DFT results

compound, symmetry, system, functional, result
cobalt disilicide, -, "(110)-oriented slab, ~8 Å thick, outermost Si replaced by Cu", DFT (PBE), N(E) within ~0.2 eV of E_F 0.732 states/eV per atom; spin polarization near the Fermi level -8.69 %; maximum atom-resolved spin moment 0.388 Bohr magnetons
TaMo3N4, -, "(10-10)-oriented slab, slab thickness of about 7 Å", DFT (PBEsol), N(E) within ~0.2 eV of E_F 0.566 states/eV per atom
MoRuAl4, Cmmm, -, vdW-DF-cx, N(E) within ~0.2 eV of E_F 0.909 states/eV per atom
orthorhombic W2CoNi(110) slab, Pmmm, 10.9-Å-thick slab, DFT (PBE), N(E) within ~0.2 eV of E_F 0.929 states/eV per atom